Calculated properties

With r2SCAN meta-GGA, we obtain for DyPtIn (P-62m) a density of 12.17 g/cm³, an energy above competing phases of -69 meV/atom and a states at Fermi level of 0.80 per eV per atom.

With r2SCAN meta-GGA, we obtain for hexagonal Mn3Sn (P63/mmc) a density of 7.13 g/cm³, an energy above competing phases of 17 meV/atom, a cohesive energy of 3.28 eV/atom and a states at Fermi level of 0.73 per eV per atom.

With r2SCAN meta-GGA, we obtain for Zr₈Al₄C₁₁ (R3̄m) a density of 5.57 g/cm³, an energy above competing phases of 24 meV/atom, a cohesive energy of 7.01 eV/atom and a states at Fermi level of 0.13 per eV per atom.

With r2SCAN meta-GGA, we obtain for Ni₂CrWO₈ (Amm2) a density of 5.56 g/cm³, an energy above competing phases of 40 meV/atom and a cohesive energy of 5.41 eV/atom.

Calculations on Ag₃Ge₁₅O₂₆ (Pm) with r2SCAN meta-GGA yield a density of 6.41 g/cm³, an energy above competing phases of 51 meV/atom, a cohesive energy of 4.76 eV/atom and a states at Fermi level of 0.07 per eV per atom.

With r2SCAN+U, we obtain for FeAlO₃ (R3c) a density of 4.68 g/cm³ and an energy above competing phases of 28 meV/atom.

With r2SCAN meta-GGA, we obtain for Mg₄HgCd₃Zn₄As₈ (I4₁) a density of 5.36 g/cm³, an energy above competing phases of 40 meV/atom and a cohesive energy of 2.33 eV/atom.

With r2SCAN meta-GGA, we obtain for Ag₄Zn (P2₁3) a density of 9.82 g/cm³, an energy above competing phases of 18 meV/atom, a cohesive energy of 2.59 eV/atom and a states at Fermi level of 0.31 per eV per atom.

With r2SCAN+U, we obtain for α-nickel orthosilicate a density of 4.89 g/cm³ and an energy above competing phases of -8 meV/atom. Measurements on it find a density of 4.933 g/cm³ (olivine, single crystal, 298 K).

With r2SCAN+rVV10, we obtain for Pt₂Se₃S (P3̄m1) a density of 8.84 g/cm³, an energy above competing phases of 10 meV/atom and a cohesive energy of 4.34 eV/atom.

With r2SCAN meta-GGA, we obtain for LiMn3Te4 (P-43m) a density of 4.57 g/cm³, an energy above competing phases of 75 meV/atom, a cohesive energy of 3.15 eV/atom and a states at Fermi level of 0.35 per eV per atom.

Calculations on SrLaNi₂O₆ (Fm3̄m) with r2SCANh yield a density of 6.70 g/cm³ and an energy above competing phases of 76 meV/atom.

Calculations on Zr₃NbN₄ (C2/m) with r2SCAN meta-GGA yield a density of 7.48 g/cm³, an energy above competing phases of 58 meV/atom, a cohesive energy of 7.07 eV/atom and a states at Fermi level of 0.32 per eV per atom.

Calculations on VMn₂Co₃Ge₃ (Amm2) with r2SCAN meta-GGA yield a density of 7.82 g/cm³, an energy above competing phases of 34 meV/atom, a cohesive energy of 4.36 eV/atom and a states at Fermi level of 0.26 per eV per atom.

Calculations on Li₂MgGeTe₄ (I4̄) with r2SCAN meta-GGA yield a density of 4.09 g/cm³, an energy above competing phases of 8 meV/atom and a cohesive energy of 2.96 eV/atom.

With r2SCAN+rVV10, we obtain for Bi₁₇As₂ (R3m) a density of 9.54 g/cm³, an energy above competing phases of 21 meV/atom, a cohesive energy of 2.59 eV/atom and a states at Fermi level of 0.16 per eV per atom.

Calculations on LaTh₂CuAs₄ (I4̄2d) with r2SCAN meta-GGA yield a density of 8.35 g/cm³, an energy above competing phases of 25 meV/atom and a cohesive energy of 5.25 eV/atom.

Calculations on KMgP₇ (P2₁2₁2₁) with r2SCAN meta-GGA yield a density of 1.97 g/cm³, an energy above competing phases of 51 meV/atom and a cohesive energy of 3.29 eV/atom.

Calculations on CsSnSb (Pnma) with r2SCAN meta-GGA yield a density of 4.38 g/cm³, an energy above competing phases of 30 meV/atom and a cohesive energy of 2.58 eV/atom.

With r2SCAN+rVV10, we obtain for TlLaHg6Ti8O24 (Pm-3) a density of 8.38 g/cm³ and a cohesive energy of 5.38 eV/atom.

Calculations on YCuSi (P6₃/mmc) with r2SCAN meta-GGA yield a density of 5.37 g/cm³, an energy above competing phases of -67 meV/atom, a cohesive energy of 4.97 eV/atom and a states at Fermi level of 0.41 per eV per atom.

Calculations on CuZn2 (Cmcm) with r2SCAN+rVV10 yield a density of 8.45 g/cm³, an energy above competing phases of 26 meV/atom, a cohesive energy of 2.59 eV/atom and a states at Fermi level of 0.23 per eV per atom. As measured, CuZn2 (danbaite, cubic) has a density of 7.36 g/cm³ (calculated from cell, X-ray).

With r2SCAN+U, we obtain for gurimite (barium orthovanadate) a density of 5.16 g/cm³ and an energy above competing phases of -140 meV/atom. In the lab, Ba3V2O8 (R-3m) shows a density of 5.14 g/cm³ (hexagonal, 298 K).

With r2SCAN meta-GGA, we obtain for ScSbO₄ (Cmmm) a density of 5.38 g/cm³, an energy above competing phases of -83 meV/atom and a cohesive energy of 5.54 eV/atom.

With GGA-PBEsol, we obtain for La₂AlI₃ (P3̄m1) a density of 5.19 g/cm³, an energy above competing phases of 34 meV/atom and a states at Fermi level of 0.37 per eV per atom.

With r2SCAN+U, we obtain for α-copper molybdate (P1̄) a density of 4.26 g/cm³ and an energy above competing phases of 12 meV/atom.

Calculations on Si₃O₆At (C2/m) with r2SCAN+rVV10 yield a density of 3.89 g/cm³ and an energy above competing phases of 40 meV/atom.

Calculations on PdAu₂Te₆ (P3̄1m) with r2SCAN+rVV10 yield a density of 9.22 g/cm³, an energy above competing phases of 7 meV/atom, a cohesive energy of 3.17 eV/atom and a states at Fermi level of 0.51 per eV per atom.

Calculations on Ni(BrO₃)₂ (nickel bromate) (P3) with r2SCAN+U yield a density of 4.16 g/cm³ and an energy above competing phases of 88 meV/atom.

With r2SCAN meta-GGA, we obtain for VMn₅Al₂Si₁₀ (P2) a density of 5.14 g/cm³, an energy above competing phases of 54 meV/atom, a cohesive energy of 4.40 eV/atom and a states at Fermi level of 0.18 per eV per atom.

With r2SCAN meta-GGA, we obtain for Pt₃Al₄Si₄ (Ibam) a density of 7.46 g/cm³, an energy above competing phases of 292 meV/atom, a cohesive energy of 4.97 eV/atom and a states at Fermi level of 0.21 per eV per atom.

Calculations on Na₂MgMnF₆ (R3) with r2SCAN+U yield a density of 3.25 g/cm³ and an energy above competing phases of 13 meV/atom.